DFT results

Calculations on BaAgZnGa2 in I-4m2 with PBEsol yield a density of states N(E) averaged over approximately E<sub>F</sub> ± 0.2 eV of 0.561 states/eV per atom, a direction-averaged Drude plasma frequency of 4.836 eV, an in-plane Drude plasma frequency of 4.550 eV, a bare c-axis plasma frequency ω<sub>p</sub>,c of 5.362 eV, a direction-averaged ρλ of 14.25 10⁻¹⁶ Ω m² and an in-plane ρλ product of 14.48 10⁻¹⁶ Ω m².

Calculations on Mg3HgTe4 in Pm (on the lattice of Cd3HgTe4) with r2SCAN yield a min. optical phonon freq. at Γ (imag. as negative) of 26.65 cm⁻¹.

With r²SCAN+SOC, we obtain for W<sub>4</sub>Nb<sub>3</sub> in I4/mmm, No. 139 a density of states N(E) averaged over approximately E<sub>F</sub> ± 0.2 eV of 0.494 states/eV per atom.

Calculations on MgGeO<sub>3</sub> in Pmma, No. 51 with rev-vdW-DF2 (remark: doubtful) yield a ΔE (vs. R-3 phase) of 80.92 meV per atom.